Calculated properties

## SrCu2Sn2 [C2/m, #12], under uniaxial strain of +1% in the [001] direction
PBEsol results
near-Fermi-level density of states (DOS, window half-width ≈ 0.2 eV): 0.388 states/eV per atom
total energy per atom referenced to zero strain: 0.574 meV atom⁻¹
longitudinal stress in uniaxial tension (+) or compression (−): 0.973 GPa

## Ba4Hf3TiO12 [Amm2]
AM05 results
remark: doubtful
hole effective mass (harmonic mean over directions): 1.273 m_e